Simulation summary

| compound | space group | system | method | remark | result |
|---|---|---|---|---|---|
| amorphous InGaZnO4 quenched at 270 K/ps | - | O atom (neighbours In at 2.02 Å (which has 5 O), In at 2.16 Å (5 O), In at 2.25 Å (5 O); 2.64 Å from the defect) at an O vacancy (charge +1; the missing O was bonded to 3 In and 1 Ga; nearest metals In at 2.1 Å, In at 2.3 Å, Ga at 2.7 Å, In at 2.8 Å and In at 3.6 Å) | HSE06 on r2SCAN geometries | a learned potential made the glass; it may ionize in a larger cell; this form is never the stable one in HSE06 | N_s↑ − N_s↓ in the atom's PAW sphere 0.011 electrons; p-orbital spin population in the atom's PAW sphere 0.055 electrons |
| gas-phase reaction Hf(CH3)2Cp2 + cyclo[OSiH2OSiH2] → Hf(OSiH2OSiH2(cyclo[CHCHCHCHCH]))(CH3)2Cp | - | second reactant: a molecular model of a siloxane ring of two Si; surface modeled: silica | ωB97M-V//ωB97X-D3(BJ) | not checked against measurements | H(products) − H(reactants) at 298 K -61.4 kJ mol⁻¹; ΔG_rxn (100 °C, 1 bar) -12.7 kJ mol⁻¹; ΔG_rxn (200 °C, 1 bar) 2.5 kJ mol⁻¹; ΔG_rxn (300 °C, 1 bar) 17.8 kJ mol⁻¹; ΔG_rxn (400 °C, 1 bar) 33.2 kJ mol⁻¹ |
| gas-phase reaction Cu(iPr-amd) → Cu(CH3) + CH3CH(CH3)NC(CH3)NCHCH3 | - | iPr-amd: N,N'-diisopropylacetamidinate | rev-vdW-DF2//PBE0-D3(BJ) | the same calculation in ωB97M-V missed its lab check on main-group barriers; the saddle lies below the separated products | activation enthalpy at 298 K (one step) 65.5 kJ mol⁻¹ |
| ordered Hf0.5Zr0.5O2 | Pc | H–vacancy defect pair (H_i–V_O), polar orthorhombic phase, Hf and Zr in alternate (001) planes, charge -2, spin 1/2, on the O site with 1 Hf and 2 Zr at a mean 2.11 Å, about C1 symmetry, nucleus: Hf with 1 H at 2.02 Å and 6 O at 2.03 to 2.19 Å, 3.7 Å from the atom with the most spin | HSE06 | - | spin density integrated over the atom's Voronoi cell 0.015 electrons; N_s↑ − N_s↓ in the atom's PAW sphere 0.001 electrons; p-orbital spin population in the atom's PAW sphere 0.001 electrons; d-orbital spin population in the atom's PAW sphere 0.016 electrons |
| surface step MoBr4* + SiH3* → MoBr3* + SiH3Br* on the silicon-terminated (110) face of Mo3Si | - | - | r2SCAN+rVV10//rev-vdW-DF2 | the same calculation in rev-vdW-DF2 missed its lab check; only an estimate, as no saddle converged | E_a relative to separately adsorbed reactants 1.02 eV |
| AsPtSr | P63/mmc | cell and coordinates from the r²SCAN meta-GGA | HSE06 | - | G/A (ballistic) across (0001) 0.151 ×10¹⁵ S/m²; G/A (ballistic) across (10-10) 0.580 ×10¹⁵ S/m²; G/A (ballistic) across (11-20) 0.602 ×10¹⁵ S/m²; G/A (ballistic) across (10-11) 0.543 ×10¹⁵ S/m² |
| zincblende InP | F-43m | diffusion of interstitial Si, path: the lowest for long-range travel, charge +2 | GGA-PBEsol | - | diffusion barrier 1.46 eV |
| amorphous Ga-Zn-O with Ga:Zn = 1:1 | - | Ga atom (bonded to 4 O; 3.38 Å from the defect) at an O vacancy (charge +2; the missing O was bonded to 2 Ga and 1 Zn; nearest metals Ga at 1.9 Å, Ga at 2.0 Å, Zn at 2.2 Å, Zn at 3.1 Å and Ga at 3.2 Å) | r²SCAN | not checked against measurements; a learned potential made the glass; without the cell's charged background, about 0.2 eV higher per unit of positive charge; with the core hole its sign may differ | initial-state Ga 1s core-level binding energy shift relative to the Ga average in the defect-free film -0.07 eV; initial-state ΔBE(Ga 1s) vs. the same atom without the defect 0.04 eV |
| acid-mediated hydrolysis of the silicon–fluorine bond by aqueous H3O⁺ on a halogen-etched silicon surface modeled as a Si(SiH3)3–F cluster | - | 3 additional explicit water molecules, 1 M etchant, direct pathway without adduct formation | r2SCAN-D4/SMD//B3LYP-D4 | this method missed its lab check; a structure keeps a stray imaginary mode; rough, as its top isn't a saddle; probably too high, as the hydronium must stay beside the bond | Gibbs free energy barrier at 25 °C (largest rise from the reactants or any preceding minimum) 91.5 kJ mol⁻¹; per-bond log10 TST rate (rate in s⁻¹) for 1 M etchant at T = 25 °C -3.2 |
| gas-phase reaction [Ge(NH2)2]2 → 2 Ge(NH2)2 | - | - | a collision-limit estimate on CCSD(T)//PBE0-D3(BJ) | not checked against measurements | upper-limit estimate of log10(k_∞ / s⁻¹) at T = 200 °C 10.5; upper-limit estimate of log10(k_∞ / s⁻¹) at T = 300 °C 12.0; upper-limit estimate of log10(k_∞ / s⁻¹) at T = 400 °C 13.0 |
| gas-phase reaction In(OEt)3 + H2S → In(OEt)2(SH) + EtOH | - | - | transition-state theory on ωB97M-V//PBE0-D3(BJ) | not checked against measurements; the reactants first form a complex; the barrier from the reactants' complex may be much higher | lg(k′/s⁻¹) at 200 °C and 100 Pa coreactant partial pressure, pseudo-first-order 6.2; lg(k′/s⁻¹) at 300 °C and 100 Pa coreactant partial pressure, pseudo-first-order 5.4; lg(k′/s⁻¹) at 400 °C and 100 Pa coreactant partial pressure, pseudo-first-order 4.9 |
| otherwise H-covered Si0.75Ge0.25(001)-2×1 | - | reaction SiHCl3(g) → SiHCl2* + Cl* (dissociative adsorption) at the two atoms of one dimer (bare Si and bare Si), 2.41 nm² cell | r2SCAN+rVV10 | not checked against measurements; one random arrangement of the alloy | energy of adsorption before reaction, with negative values for bound states -0.35 eV; energy of reaction, from isolated reactants to product -2.44 eV |